Simulation summary

BaAg$_2$GeSSe$_3$ (P1), neutral Se on the S site, 32-atom cell, from the pure elements / hybrid DFT (HSE06) (remark: doubtful: it includes the strain energy of another functional's geometry) / formation enthalpy: 0.1 eV
Sc$_2$AlSi$_2$ (C2/m) / hybrid DFT (HSE06) / DOS within ~0.4 eV of E$_F$: 0.354 states/eV per atom